Computed values

| crystal | symmetry | theory | bulk elastic modulus [GPa] |
|---|---|---|---|
| SrIrAl11 intermetallic | C2/m | r2SCAN | 89 |
| Pd5CuAl2 intermetallic | Pbam | r2SCAN | 178 |
| Mn3C2 (manganese carbide) | R-3c | r2SCAN | 241 |
| YAu6Si2 | P4/mmm | r2SCAN | 131 |
| KSn2Cl5 (potassium tin chloride) | I4/mcm | r²SCAN+rVV10 | 18 |
| Pd5Se4 (palladium selenide) | P21/c | r2SCAN | 110 |
| C21H15BiO6 | R3 | r²SCAN+rVV10 | 16 |
| Ca6Zn2Al intermetallic | Immm | r2SCAN | 28 |
| Zr3C2Bi | P63/mmc | r2SCAN | 147 |
| Bi6GeTe10 | R-3m | r²SCAN+rVV10 | 31 |
| V2Sn intermetallic | I4/mmm | r2SCAN | 115 |
| UCr4C4 (uranium chromium carbide) | I4/m | r2SCAN | 188 |
| BaPdIrO6 (barium palladium iridium oxide) | P312 | r2SCAN | 98 |
| EuPd2P2 (europium palladium phosphide) | I4/mmm | r2SCAN | 121 |
| SrRu4Sn6 | I-42m | r2SCAN | 118 |
| InB3O6 | C2 | r2SCAN | 93 |
| U3Co7B2 (uranium cobalt boride) | P63/mmc | r2SCAN | 192 |
| V3Sb2 | C2/m | r2SCAN | 61 |
| zirconium(IV) telluride (ZrTe2) | P63mc | r²SCAN+rVV10 | 26 |
| MnAgZn | P4/nmm | r2SCAN | 94 |
| La2TaIr4Si3 (lanthanum tantalum iridium silicide) | P-4m2 | r2SCAN | 175 |
| Ba4YMg5 intermetallic | P4/mmm | r2SCAN | 20 |
| ordered Sr0.5Ca1.5Ge | Pmc21 | r2SCAN | 37 |
| ordered Mg0.125Zn0.875O | P3m1 | r2SCAN | 147 |